Calculations on the (100) surface of HfZrTa2Si2 (I4mm) (9.5 Å film) with BEEF-vdW yield a surface energy of 2.53 J/m².
With DFT-r2SCAN, we obtain for the (1 1 0) facet of orthorhombic PdNi$_{3}$B$_{2}$ (Fmm2, #42) (5.6 Å film) (remark: doubtful: the cells may differ in a second way, such as a distortion that only some of them made, so their differences needn't come from the stated change) a surface energy of 2.09 J/m².
Calculations on the (11-20) surface of CoNiCu2 (P3m1) (5.0 Å film) with DFT-HSE06 (remark: doubtful: it includes the strain energy of another functional's geometry) yield a surface energy of 1.58 J/m².
Calculations on the (10-10) surface of ScZnIn (P-62m) (6.6 Å film) with SevenNet-l3i5 (machine-learned potential) yield a surface energy of 0.92 J/m².
Calculations on the (11$\bar{2}$0) facet of rhombohedral KBiSeTe (R3m, #160) (8.7 Å film) with PET-OMAD-S (machine-learned potential) yield a surface energy of 0.30 J/m².
Calculations on the (1 1 0) facet of tetragonal MgY$_{2}$Ag (P4/mmm, #123) (13.0 Å film) with r²SCAN+SOC (remark: doubtful: it includes the strain energy of another functional's geometry) yield a surface energy of 1.08 J/m².
Calculations on the (1 0 1) facet of tetragonal TiAu$_{4}$ (I4/m, #87) (10.1 Å film) with DFT-PBEsol yield a surface energy of 1.74 J/m².
Calculations on the (100) surface of CaAuBi2 (I4/mmm) (7.0 Å film) with DFT-HSE06 (remark: doubtful: it includes the strain energy of another functional's geometry) yield a surface energy of 0.52 J/m².
With r²SCAN+rVV10, we obtain for the (010) surface of AgCoF4 (Cmmm) (14.5 Å film) (remark: not the ground state; doubtful: it includes the strain energy of another functional's geometry) a surface energy of 0.32 J/m².
With r²SCAN+SOC, we obtain for the (10$\bar{1}$0) facet of hexagonal Sr$_{6}$RhSb$_{2}$ (P$\bar{6}$2m, #189) (22.5 Å film) (remark: doubtful: it includes the strain energy of another functional's geometry) a surface energy of 0.42 J/m².
With PET-OMAD-S (machine-learned potential), we obtain for the (1 1 1) facet of cubic CuSn$_{2}$ (Fm$\bar{3}$m, #225) (11.1 Å film) a surface energy of 0.53 J/m².
Calculations on the (11$\bar{2}$0) facet of trigonal Mo$_{2}$CrRuN$_{4}$ (P3m1, #156) (5.6 Å film) with r²SCAN+rVV10 yield a surface energy of 2.51 J/m².
Calculations on the (11$\bar{2}$0) facet of trigonal Co$_{3}$AgCu$_{2}$ (P3m1, #156) (3.8 Å film) with DFT-HSE06 (remark: doubtful: it includes the strain energy of another functional's geometry) yield a surface energy of 1.32 J/m².
With DFT-r2SCAN, we obtain for the (0 0 1) facet of monoclinic BaAgInP$_{2}$ (C2/m, #12) (9.1 Å film) a surface energy of 0.35 J/m².
With DFT-HSE06, we obtain for the (1 0 0) facet of orthorhombic GdVO$_{3}$ (Pnma, #62) (5.6 Å film) (remark: not the ground state; doubtful: it includes the strain energy of another functional's geometry) a surface energy of 1.37 J/m².
With r²SCAN+SOC, we obtain for the (11$\bar{2}$0) facet of rhombohedral Ag$_{6}$Al (R$\bar{3}$, #148) (3.8 Å film) (remark: doubtful: it includes the strain energy of another functional's geometry) a surface energy of 1.08 J/m².
Calculations on the (100) surface of BaSrRu2O6 (I-42m) (5.6 Å film) with MACE-MPA-0 (machine-learned potential) yield a surface energy of 0.87 J/m².
Calculations on the (110) surface of NbPd (P4/mmm) (9.8 Å film) with DFT-r2SCAN yield a surface energy of 2.28 J/m².
With optB88-vdW, we obtain for the (0 0 1) facet of monoclinic Pd$_{2}$Au$_{2}$AgCu$_{2}$ (C2/m, #12) (11.8 Å film) (remark: doubtful: it includes the strain energy of another functional's geometry) a surface energy of 1.46 J/m².
Calculations on the (0 1 0) facet of monoclinic PbCd$_{2}$SeTe$_{2}$ (Cm, #8) (9.0 Å film) with PET-OMat-S+D3(BJ) (machine-learned potential) yield a surface energy of 0.32 J/m².
Calculations on the (1 0 0) facet of orthorhombic PtSi$_{2}$ (Pnnm, #58) (11.3 Å film) with DFT-r2SCAN yield a surface energy of 2.04 J/m².
Calculations on the (11-20) surface of Rb2MgFeH6 (P-3m1) (9.0 Å film) with MACE-MPA-0+D3(BJ) (machine-learned potential) yield a surface energy of 0.49 J/m².
Calculations on the (1 0 1) facet of tetragonal La$_{4}$PdZn (P4/mcc, #124) (7.0 Å film) with DFT-PBEsol yield a surface energy of 0.88 J/m².
With DFT-PBEsol, we obtain for the (11$\bar{2}$0) facet of rhombohedral Ti$_{2}$GaC (R3m, #160) (6.1 Å film) a surface energy of 2.50 J/m².
Calculations on the (1 0 0) facet of orthorhombic V$_{5}$Ge (Cmmm, #65) (4.1 Å film) with r²SCAN+D3(BJ)-ATM+SOC yield a surface energy of 2.70 J/m².
Calculations on the (0 0 1) facet of tetragonal YC$_{2}$ (I4/mmm, #139) (12.3 Å film) with DFT-HSE06 (remark: doubtful: it includes the strain energy of another functional's geometry) yield a surface energy of 1.08 J/m².
Calculations on the (0 1 0) facet of monoclinic Hf$_{2}$Te$_{3}$ (P2$_{1}$/m, #11) (9.7 Å film) with SG4 (remark: doubtful: it includes the strain energy of another functional's geometry) yield a surface energy of 0.72 J/m².
With MS-PBEl, we obtain for the (11$\bar{2}$0) facet of hexagonal SrHOBr (P6$_{3}$mc, #186) (8.3 Å film) (remark: doubtful: it includes the strain energy of another functional's geometry) a surface energy of 0.31 J/m².
With DFT-r2SCAN, we obtain for the (1 1 0) facet of monoclinic Ti$_{7}$Nb$_{3}$ (C2/m, #12) (13.0 Å film) (remark: doubtful: it includes the strain energy of another functional's geometry) a surface energy of 2.08 J/m².
With DFT-HSE06, we obtain for the (1 0 0) facet of tetragonal Ba$_{2}$TaS$_{2}$Se$_{2}$ (I4/mmm, #139) (11.9 Å film) (remark: doubtful: it includes the strain energy of another functional's geometry) a surface energy of 0.50 J/m².
Calculations on the (0 1 0) facet of monoclinic Sr$_{2}$Ag$_{2}$ZrS$_{5}$ (C2/m, #12) (7.7 Å film) with optB88-vdW yield a surface energy of 0.73 J/m².
Calculations on the (10-10) surface of Bi2SbTe (R-3m) (6.6 Å film) with DFT-HSE06 (remark: doubtful: it includes the strain energy of another functional's geometry) yield a surface energy of 0.39 J/m².